Simulation summary

aqueous [Mn(C2H3N3)(H2O)5]²⁺ (octahedral, sextet, ligand bound by 1 ring N, protonated at ring N; ligand, in any protonation state: 1,2,4-triazole) was studied in ωB97M-V/SMD//B3LYP-D4 with no outer waters, where its Wiberg bond index between Mn and the ring N of the ligand equals 0.19, its lowest Mn–O(H2O) WBI equals 0.14 and its largest Mn–O(water) Wiberg bond index equals 0.15.